Computed values

Ta₂CrSi₆ in C222 | GGA-PBE | near-Fermi-level density of states (DOS, window half-width ≈ 0.2 eV): 0.399 states/eV per atom
TaWCu6 in P-6m2 | WC | near-Fermi-level density of states (DOS, window half-width ≈ 0.2 eV): 0.764 states/eV per atom
PbSi₃CGe₃ in Pmm2 | GGA-PBE | near-Fermi-level density of states (DOS, window half-width ≈ 0.2 eV): 0.013 states/eV per atom
WC-type zirconium monosulfide in P6̄m2 | GFN1-xTB (tight binding) | near-Fermi-level density of states (DOS, window half-width ≈ 0.2 eV): 1.407 states/eV per atom | Fermi-surface average of v_F: 0.656 10⁵ m/s
nickel monosilicide in Pmmn | r²SCAN | near-Fermi-level density of states (DOS, window half-width ≈ 0.2 eV): 0.262 states/eV per atom | Fermi-surface average of v_F: 6.292 10⁵ m/s
Pb₂ZrNbO₆ in P4mm | r²SCAN | near-Fermi-level density of states (DOS, window half-width ≈ 0.2 eV): 0.431 states/eV per atom
Ba₂Ni₂OS₂F₂ in I4/mmm | RPBE | near-Fermi-level density of states (DOS, window half-width ≈ 0.2 eV): 0.542 states/eV per atom | spin polarization around the Fermi energy: 28.73 % | maximum spin magnetic moment on a single atom: 0.802 μ_B
Li₂Br₃ in R3̄c | r²SCAN+D4 | near-Fermi-level density of states (DOS, window half-width ≈ 0.2 eV): 1.021 states/eV per atom
Nb2MoS6, sheet | GFN1-xTB (tight binding) | near-Fermi-level density of states (DOS, window half-width ≈ 0.2 eV): 1.036 states/eV per atom
PdNiGe2 in Pmn21, +5.4% shear strain between [100] and [001] | GGA-PBE | near-Fermi-level density of states (DOS, window half-width ≈ 0.2 eV): 0.322 states/eV per atom
TaWAs₂ in Pmm2, -1.5% uniaxial deformation along [001] | GGA-PBEsol | near-Fermi-level density of states (DOS, window half-width ≈ 0.2 eV): 0.398 states/eV per atom | Fermi-surface average of v_F: 4.592 10⁵ m/s | E(ε) − E(0): 2.421 meV atom⁻¹ | σ_uniaxial (tensile > 0): -3.220 GPa
ScHf₂Nb in Pmm2, -3% (001) biaxial strain, out-of-plane dimension fixed | GGA-PBE | near-Fermi-level density of states (DOS, window half-width ≈ 0.2 eV): 0.972 states/eV per atom | Fermi-surface average of v_F: 2.860 10⁵ m/s | E(ε) − E(0): 31.66 meV atom⁻¹ | mean in-plane stress σ_∥ (positive = tensile): -8.160 GPa
BeGeCTe in I212121, -2.4% uniaxial strain along [100] | PBEsol+D3(BJ) | near-Fermi-level density of states (DOS, window half-width ≈ 0.2 eV): 0.147 states/eV per atom
Ta₂AsP in P6̄m2, +1% uniaxial deformation along [112̄0] | LDA (VWN) | near-Fermi-level density of states (DOS, window half-width ≈ 0.2 eV): 0.166 states/eV per atom
ReSSe in P-3m1 | PBE+D3(BJ) | near-Fermi-level density of states (DOS, window half-width ≈ 0.2 eV): 0.648 states/eV per atom | Hill shear modulus: 29.33 GPa | Hill-averaged Young's modulus: 74.54 GPa | C11: 123.2 GPa | C12: 4.28 GPa | C13: 41.07 GPa
TaHfCN in R3m | LDA (VWN) | near-Fermi-level density of states (DOS, window half-width ≈ 0.2 eV): 0.293 states/eV per atom | Fermi-surface average of v_F: 7.793 10⁵ m/s
TaMoCo6 in P-6m2, -2.25% biaxial strain in the (0001) plane, other dimensions held | r²SCAN | near-Fermi-level density of states (DOS, window half-width ≈ 0.2 eV): 0.861 states/eV per atom | E(ε) − E(0): 26.12 meV atom⁻¹ | mean in-plane stress σ_∥ (positive = tensile): -17.33 GPa
FePtPdNi in Pmmm | LDA | near-Fermi-level density of states (DOS, window half-width ≈ 0.2 eV): 0.965 states/eV per atom | Fermi-surface average of v_F: 3.019 10⁵ m/s | spin polarization around the Fermi energy: -54.39 % | maximum spin magnetic moment on a single atom: 3.003 μ_B
In₂NSb in R3m, +1.5% uniaxial deformation along [112̄0] | r²SCAN | near-Fermi-level density of states (DOS, window half-width ≈ 0.2 eV): 0.294 states/eV per atom | E(ε) − E(0): 0.670 meV atom⁻¹ | σ_uniaxial (tensile > 0): 0.560 GPa
WNbSe₃Te in P3m1 | r²SCAN+rVV10 | near-Fermi-level density of states (DOS, window half-width ≈ 0.2 eV): 0.497 states/eV per atom
Sn₃Ge₅ in P4̄3m | GGA-PBE | near-Fermi-level density of states (DOS, window half-width ≈ 0.2 eV): 0.066 states/eV per atom
ZnSiN2 in P-6m2 | r²SCAN+D3(BJ)-ATM | near-Fermi-level density of states (DOS, window half-width ≈ 0.2 eV): 0.259 states/eV per atom | Fermi-surface average of v_F: 5.312 10⁵ m/s
TaNb₃Se₆ in Pm, biaxial ε_∥ = +1%, (001) plane | PW91+SOC | near-Fermi-level density of states (DOS, window half-width ≈ 0.2 eV): 0.435 states/eV per atom
Ag₂CuSn in Pmm2, biaxial ε_∥ = -2%, (001) plane | GGA-PBE (remark: doubtful: the k-mesh, or the interpolation on it, may be too coarse) | near-Fermi-level density of states (DOS, window half-width ≈ 0.2 eV): 0.301 states/eV per atom